gaseous CrBr2⁺ (quartet, cation of: chromium dibromide) was studied in ωB97X-D3(BJ), where its zero-point energy correction equals 0.052 eV.
Within r2SCAN, the bcc Mo(110)/4-atomic-layer hcp Ru(0001)/bcc Mo(110) sandwich (bottom-to-top order, 14:15:14 commensurate interface supercell (surface cells per layer), max. strain 1.8%, layer-to-layer twist of close-packed rows 11°, then 11°) (remark: an idealized interface) is found to have a lower molybdenum net Bader charge per unit area of 3.2 e/nm², a net Bader charge per unit area of the Ru of -6.3 e/nm² and a net Bader charge of the upper Mo normalised to interface area of 3.2 e/nm².
The etch step (*O)3Si(OCH3) + HCl(g) → (*O)2SiCl(OCH3) + *OH (HCl breaking the Si-O back bond) on hydroxylated (101) face of α-cristobalite (SiO₂) bearing 4.9 Q³ silanols per nm² (1.63 nm² surface cell) was studied in HSE06-D3(BJ)//r2SCAN+rVV10 with a CCSD(T) cluster correction (remark: r2SCAN+rVV10 missed its lab check on barriers), where its activation energy from the adsorbed state equals 1.71 eV, its barrier height relative to the separated reactants equals 1.36 eV and its reverse activation energy equals 0.41 eV.
Within scalar-relativistic r2SCAN, a neutral Lu atom interacting with a neutral Tl atom in vacuum (lowest-energy state found, μ > 0 for Tl(δ+) polarity) is found to have a net electric dipole at a pair distance of 1 Å of -4.93 D, a net electric dipole at a pair distance of 1.1 Å of -4.73 D, a net electric dipole at a pair distance of 1.2 Å of -0.98 D, a net electric dipole at a pair distance of 1.3 Å of -1.59 D, a net electric dipole at a pair distance of 1.4 Å of -2.05 D and a net electric dipole at a pair distance of 1.5 Å of -2.31 D.
Within r2SCAN+rVV10, tricarbonyl(trimethylenemethane)ruthenium adsorbed on a full inhibitor layer of hexafluoroacetylacetone (enol) (bound by Hhfac + NH2* → C5HO2F6* + NH3; 1.7 per nm²) on a-Si₃N₄ slab terminated by NH₂ (4.3 nm⁻²) and NH (4.3 nm⁻²) (1.16 nm² supercell) (remark: one patch of a glass that a learned potential made; the slab has a lower form) is found to have a minimum interatomic distance between H of the adsorbed molecule and F of the inhibitor layer of 2.48 Å, a Ru height of the precursor above the pristine layer's top heavy atom of 1.4 Å and a total Bader charge of the adsorbed molecule of 0.02 e.
Within r2SCAN + Boltzmann transport with a constant mean free path, cubic Ca₄Rh₃H₁₂ in Im3̄m, no. 229 (after r2SCAN structural relaxation) (remark: this method missed its lab check; the mean Hall coefficient's sign depends on the scattering that is assumed; the bands' parts of the mean Hall coefficient nearly cancel, so unequal scattering could change even its sign) is found to have an ordinary RH (295 K, B → 0) of -0.918 ×10⁻¹⁰ m³/C.
Within HSE06 on r2SCAN geometries, a Ga atom (bonded to 4 O; 3.63 Å from the defect) at an O vacancy (charge +2; the missing O was bonded to 1 Ga and 2 Zn; nearest metals Ga at 2.0 Å, Ga at 3.0 Å, Zn at 3.0 Å, Zn at 3.0 Å and Ga at 3.1 Å) in non-crystalline InGaZnO₄ formed by cooling at 270 kelvin per picosecond (remark: such values missed their lab check; a learned potential made the glass; includes a lasting rearrangement of the glass) is found to have a gallium-71 quadrupolar coupling C_Q of 13.2 MHz.
Within ωB97M-V//ωB97X-D3(BJ), gaseous Sb(OMe)3 (name: trimethoxoantimony) is found to have a Sb 5p weight in the excess-electron MO of the relaxed anion of 76 %, an O 2p weight in the excess-electron MO of the relaxed anion of 20 % and a root-mean-square radius of the excess electron's orbital at the optimized anion geometry of 1.9 Å.
gaseous MoO2Cl(NEtMe) (name: chloro(ethylmethylamido)dioxomolybdenum) was studied in ωB97M-V//ωB97X-D3(BJ), where its negative-ion energy change on relaxing from the neutral's geometry equals -0.92 eV.
Within HSE06-D3(BJ)//r2SCAN+rVV10, the etch step H2O2(g) → H2O (near the surface, with no covalent bond to it) + O (on its neighbour Si and the site's own Si), with the surface's Si-Si (the named bond) parted (the first reaction of H2O2 near the Si-Si back bond of (*Si)2(*SiH)SiF) on Si(100)-(2×1) slab fully H-capped at the dimers, one H per dimer atom (1.18 nm² surface cell) (remark: not checked against measurements) is found to have an E_ads of the reactant prior to reaction (more negative = stronger binding) of -0.35 eV and a reaction energy ΔEr from the isolated reactants to the product of -5.15 eV.
Within rev-vdW-DF2, substitutional C on the Ti site 1.3 Å below the Si-terminated C49-TiSi₂(021) surface (axes a < c < b, C relaxes off the site) (remark: the real surface would probably be partly covered by its own adatoms) is found to have a height of C relative to the top atomic plane of the clean surface of 0.21 Å, a shift of C from its lattice site of 2.19 Å, a nearest C–Si separation of 1.77 Å, a nearest C–Ti separation of 2.09 Å, a net charge on carbon (Bader partitioning) of -1.97 e and a maximum host-atom displacement of 0.24 Å.
the Σ41 (540)[001] symmetric tilt grain boundary in fcc Al was studied in PBEsol + Landauer transport (remark: the same calculation in r2SCAN missed its lab check), where its AR equals 0.255 fΩ m², its average electron reflection coefficient equals 27.1 % and its Landauer G/A equals 1.063 ×10¹⁵ S/m².
gaseous GeO(OH) (name: hydroxooxogermanium) was studied in ωB97M-V//ωB97X-D3(BJ) (remark: not checked against measurements; spin-contaminated), where its vertical IP equals 10.55 eV.
Within r2SCAN-D4//ωB97X-D3(BJ), the gas-phase dissociative ionization e⁻ + SiClBr2I → SiClBrI + Br⁺ + 2 e⁻ (remark: not checked against measurements) is found to have a thermochemical threshold Eth(0 K) of 15.45 eV.
2H-phase WS₂ (P63/mmc) with 4.17% Ta-for-W substitution (dopant concentration 7.7×10²⁰ cm⁻³) (bulk layered structure, periodically repeated neutral impurities, r2SCAN+rVV10 lattice of the pure host, spin-orbit coupling not included) was studied in HSE06 on r2SCAN+rVV10 geometries (remark: not checked against measurements), where its doped-to-undoped band velocity ratio at the Fermi surface, corrected for supercell band folding equals 1.01, its retained spectral weight (unfolded band, Fermi surface) equals 89 %, its Ta-projected weight of the band at EF equals 5.7 % and its pre-doping band weight on the replaced atom at EF equals 2.9 %.
The vacancy–fluorine complex (v_Si–F_C) in 4H-SiC (4H polytype, charge +1, spin 1, on the hexagonal site of Si and the quasi-cubic site of C, about Cs symmetry, nucleus: Si with 4 C at 1.83 to 1.90 Å, 1.83 Å from the atom with the most spin, mean of 2 alike, the lower in isotropic coupling's size of 2 such) was studied in HSE06, where its Voronoi spin population of the atom equals 0.011 electrons, its atomic s spin population ρs (PAW sphere) equals -0.002 electrons, its p-orbital spin population in the atom's PAW sphere equals -0.004 electrons and its integrated d spin density inside the atomic PAW sphere equals 0.009 electrons.
the reaction SiH2Cl* → SiH2* + Cl* on Rh(211) was studied in harmonic transition-state theory on RPBE//rev-vdW-DF2, where its log10 of the site-normalized backward rate constant in s⁻¹ at unit coverages, 300 °C equals 7.4.
the gas-phase reaction SiHClBr⁻ → SiHBr + Cl⁻ was studied in ωB97M-V//ωB97X-D3(BJ) (remark: not checked against measurements), where its D(0 K) equals 2.19 eV.
The reaction Hf(NMe2)4 → Hf(NMe2)3* + NMe2* (dissociative adsorption) on bare Ru(0001) surface (1.01 nm² surface cell) was studied in r2SCAN+rVV10 (remark: this method missed its lab check on barriers; crowded by its periodic images), where its activation energy from the adsorbed state equals 0.69 eV, its transition state energy with respect to the isolated reactants equals -3.31 eV, its reverse activation energy equals 0.10 eV and its overall reaction barrier, maximum energy rise from any state to a subsequent state equals 0.69 eV.
a single Ir adatom at an A step (with a square microfacet), with Ni in every second site of its edge, of Ir(111) was studied in transition-state theory on RPBE with PBEsol's prefactor (remark: the same calculation in r2SCAN+rVV10 missed its lab check on barriers; the adatom is metastable, as it's lower once it enters or rearranges the surface; the added element's arrangement is assumed), where its step-edge diffusion hop rate per path along the lower side of the step at 25 °C equals 1.1e-09 s⁻¹, its step-edge diffusion hop rate per path along the lower side of the step at 100 °C equals 2.4e-05 s⁻¹, its step-edge diffusion hop rate per path along the lower side of the step at 250 °C equals 2.1 s⁻¹ and its step-edge diffusion hop rate per path along the lower side of the step at 400 °C equals 1100 s⁻¹.
An yttrium-on-molybdenum substitution in 3R-MoS₂ in R3m, no. 160 was studied in G0W0@r2SCAN + r2SCAN+rVV10 relaxation energies (remark: a charge may not be stable; an unsure finite-size correction; less sure for a partly filled d or f shell; not converged with the cell's size; not checked against measurements), where its E(2-/3-) - E_VBM equals 1.32 eV.
the gas-phase dissociative ionization e⁻ + Ir(EtCp)(CO) → Ir(EtCp) + CO⁺ + 2 e⁻ was studied in PBE0-D3(BJ)//ωB97X-D3(BJ) (remark: not checked against measurements; a ground state's spin is unsure), where its thermochemical threshold Eth(0 K) equals 17.11 eV.
Copper hopping between interstitial positions in orthorhombic MoN in Pnma, no. 62 (b < c < a) was studied in r2SCAN, where its Bader charge of Cu in the lowest-energy configuration equals 0.33 e, its local magnetic moment on Cu in the most stable configuration equals 0.0 Bohr magnetons, its relaxation volume in the lowest-energy state equals 13.9 Å³, its d_min(Cu-N) in the lowest-energy configuration equals 1.83 Å and its d_min(Cu-Mo) in the lowest-energy configuration equals 2.36 Å.
The etch step *OH + *OH → *O + H2O(g) (H2O forming from OH and a neighbouring OH; once the site has reacted with 2 HCl) on tetragonal SrTiO₃(001) (clean, SrO-terminated) (1.21 nm² surface cell) was studied in RPBE//r2SCAN+rVV10 (remark: not checked against measurements; a higher saddle may lie on the way; the initial surface may have a lower form; the saddle covers only a later part of the step), where its E_act equals 0.33 eV and its effective activation energy Ea,eff (largest uphill climb from any state to a later one, desorption included) equals 0.91 eV.
Within PBE0-D3(BJ)/SMD//B3LYP-D4, the aqueous-phase reaction of the HF₂⁻ anion with the cyclic silicon nitride cluster Si(OH)₂NH(SiH₂NH)₃ that breaks the Si–N bond of Si(OH)₂-NH (3 added explicit waters, c(etchant) = 1 mol/L, along the associative path) (remark: this method missed its lab check) is found to have a product-complex free energy at 25 °C, referenced to the free reactants of -24.8 kJ mol⁻¹.
Within r2SCAN+rVV10, one He atom in a-SiOCN (11 at.% H, Si₄₀O₄₀N₁₈C₁₀H₁₄ supercell) (most stable site in a single supercell, center 2.88 Å from the nearest unperturbed host atom, shortest guest–host distance d(He–H) = 2.87 Å, static) (remark: the glass is a bond-switching model) is found to have a highest harmonic normal-mode frequency of the gas species with the glass network fixed of 70 1/cm.
An In atom (bonded to 5 O and 1 H; to 6 O without the defect; 2.16 Å from the defect) at an O vacancy holding two H (charge 0; as two H on metals; the missing O was bonded to 2 In, 1 Ga and 1 Zn; nearest metals Zn at 1.9 Å, In at 2.2 Å, Ga at 2.3 Å, In at 2.6 Å and Zn at 3.1 Å) in amorphous 2:1:2 indium-gallium-zinc oxide was studied in HSE06 on r2SCAN geometries (remark: such values missed their lab check, which had only other elements; a learned potential made the glass; includes a lasting rearrangement of the glass), where its ¹¹⁵In quadrupolar coupling constant C_Q equals -235 MHz.
Within optB88-vdW//rev-vdW-DF2, the formation of MoOCl₃* and NH* from MoO(NH)Cl₃* on the Mo/N-terminated (001) facet of β-phase Mo₂N (remark: the same calculation in rev-vdW-DF2 missed its lab check) is found to have an activation energy from the adsorbed reactant of 1.04 eV.
the aqueous cleavage of the Ge-Ge bond of GeH(GeH3)2-GeH3 (a cluster model of germanium) by HF2⁻ (3 further explicit waters, etchant at 1 mol/L, direct path with no adduct) was studied in LC-ωPBE-D3(BJ)/SMD//B3LYP-D4 (remark: this method missed its lab check), where its ΔGRC relative to isolated reactants (T = 25 °C) equals 26.2 kJ mol⁻¹, its Gibbs energy of the transition state relative to the separated reactants (Ge-F forms, Ge-Ge breaks and H transfer, 25 °C) equals 177.5 kJ/mol and its product-complex free energy at 25 °C, referenced to the free reactants equals 50.8 kJ mol⁻¹.
bismuth-doped phosphorene, bismuth on the phosphorus site, free-standing monolayer was studied in HSE06 (remark: not checked against measurements), where its formation energy when neutral (from solid Bi and black P) equals 0.61 eV and its formation energy when neutral (with P from the monolayer itself and the rest from the elements) equals 0.62 eV.
The reaction O-H* + O-Hf(C5H5)(NMe2)2* → (O)2Hf(C5H5)(NMe2)* + HNMe2 (later ligand exchange; following O-H* + HfCp(NMe2)3 → O-Hf(C5H5)(NMe2)2* + HNMe2; the grafted Hf is bonded to one O and one OH of the surface) on hydroxylated hexagonal La₂O₃(0001) (10.0 OH nm⁻²) (1.20 nm² surface cell) was studied in rev-vdW-DF2//r2SCAN+rVV10 (remark: r2SCAN+rVV10 missed its lab check on barriers), where its E_act equals 0.21 eV, its ΔE‡_rev (adsorbed products) equals 0.40 eV and its maximum uphill energy along the full pathway through desorption, from any state to any later one equals 0.52 eV.
Cu grain boundary diffusion along the Σ9 (221)[11̄0] symmetric tilt boundary in fcc Au was studied in RPBE (remark: the same calculation in r2SCAN missed its lab check), where its energy of substitutional Cu above the most favourable Cu configuration there equals 0.00 eV, its ΔE(Cu_Au–V_Au) vs. the lowest-energy Cu configuration there equals 0.29 eV and its energy of interstitial or interstitialcy Cu above the most favourable Cu configuration there equals 0.24 eV.